Calculated properties

ordered Ga0.5Al0.5Sb (R3m, #160), (11-20) surface plane, 6.5 Å film | PBEsol | work function 4.82 eV
MoNiP2 (P6_3/mmc, #194), (10-10) surface plane, 14.5 Å film | PBE | work function 4.90 eV
InBi (P4/nmm), (100) surface, 14.7 Å film | LDA | work function 4.18 eV
L12 Fe3Al, (111) surface plane, 6.2 Å film | PBE | work function 4.86 eV
vanadium(IV) oxide, film, in (100) orientation,, about 9 Å thick | PBE | work function 5.74 eV
TiNbSi4 (Amm2), (010) surface, 5.3 Å film | PBEsol | work function 4.61 eV
NiCo2 (P-3m1, #164), (0001) surface plane, 12.0 Å film | LDA | work function 5.52 eV
HfMoN2 (P-6m2), (11-20) surface, 8.9 Å film | PBE | work function 3.98 eV
MgAu, (110) film, about 9 Å thick, with Zn for the outermost Mg | PBEsol | work function 4.67 eV
Na (P63/mmc), (0001) surface, 9.3 Å film | PBEsol+D3(BJ) | work function 2.99 eV; vs expt.: Na (bcc, Im-3m): work function 2.75 eV
SnNiRuSi (Pmn2_1, #31), (100) surface plane, 5.5 Å film | PBE | work function 4.41 eV
wolfram (Im-3m, #229), (110) surface plane, 13.4 Å film | PBE | work function 4.81 eV; vs expt.: work function 5.25 eV ((110) face, clean surface before Cs exposure)